Formula  Space group  Method  Result
NiCu5Au4  P4/mmm  DFT-r2SCAN  resistivity times mean free path along worst axis 11.2 ×10⁻¹⁶ Ω m²
Nb2Cr3Ru  P63/mmc  DFT-r2SCAN  resistivity times mean free path along worst axis 26.8 ×10⁻¹⁶ Ω m²
Sr3Ni3Cu  Cmcm  DFT-r2SCAN  resistivity times mean free path along worst axis 29.5 ×10⁻¹⁶ Ω m²
ScAg3Zn4  P4/mmm  DFT-r2SCAN  resistivity times mean free path along worst axis 14.4 ×10⁻¹⁶ Ω m²
hollandite KIr4O8  C2/m  DFT-r2SCAN  resistivity times mean free path along worst axis 302 ×10⁻¹⁶ Ω m²
Ba2RhPdIn4  Amm2  DFT-r2SCAN  resistivity times mean free path along worst axis 22.6 ×10⁻¹⁶ Ω m²
Rb5Np2O8(O2)2  C2/m  DFT-r2SCAN  resistivity times mean free path along worst axis 541 ×10⁻¹⁶ Ω m²; spin polarisation of current -99 %
ScCu2Ga3  Immm  DFT-r2SCAN  resistivity times mean free path along worst axis 23.6 ×10⁻¹⁶ Ω m²
CoNi5Ga6  Immm  DFT-r2SCAN  resistivity times mean free path along worst axis 14.8 ×10⁻¹⁶ Ω m²
AgIn12Bi3  P4/mmm  DFT-r2SCAN  resistivity times mean free path along worst axis 25.8 ×10⁻¹⁶ Ω m²
Ti4ZnGeC2  P-6m2  DFT-r2SCAN  resistivity times mean free path along worst axis 61.3 ×10⁻¹⁶ Ω m²
YSc2ZnO  P4/mmm  DFT-r2SCAN  resistivity times mean free path along worst axis 20.9 ×10⁻¹⁶ Ω m²
Ni2H  P-3m1  DFT-r2SCAN  resistivity times mean free path along worst axis 10.2 ×10⁻¹⁶ Ω m²
BaMgIn2Ge  Imm2  DFT-r2SCAN  resistivity times mean free path along worst axis 54.3 ×10⁻¹⁶ Ω m²
MgPt6Al  P4/mmm  DFT-r2SCAN  resistivity times mean free path along worst axis 9.01 ×10⁻¹⁶ Ω m²
HfZrZn6  P-6m2  DFT-r2SCAN  resistivity times mean free path along worst axis 14.8 ×10⁻¹⁶ Ω m²
ZrPt2  I4/mmm  DFT-r2SCAN  resistivity times mean free path along worst axis 16.2 ×10⁻¹⁶ Ω m²
Ti6Ru5Ga  Immm  DFT-r2SCAN  resistivity times mean free path along worst axis 33.4 ×10⁻¹⁶ Ω m²
CaAgAu2Zn4  R-3m  DFT-r2SCAN  resistivity times mean free path along worst axis 23.4 ×10⁻¹⁶ Ω m²
Sm3Ru2Ge2  Pbcm  DFT-r2SCAN  resistivity times mean free path along worst axis 79.3 ×10⁻¹⁶ Ω m²
PtAg8Au2  Immm  DFT-r2SCAN  resistivity times mean free path along worst axis 14.4 ×10⁻¹⁶ Ω m²
LaZr4N6  Cmcm  DFT-r2SCAN  resistivity times mean free path along worst axis 104 ×10⁻¹⁶ Ω m²
MnTa4S8  P63/mmc  DFT-r2SCAN  resistivity times mean free path along worst axis 93.3 ×10⁻¹⁶ Ω m²; spin polarisation of current -12 %
La2ZnRhO6  R-3  DFT-r2SCAN  resistivity times mean free path along worst axis 452 ×10⁻¹⁶ Ω m²; spin polarisation of current -100 %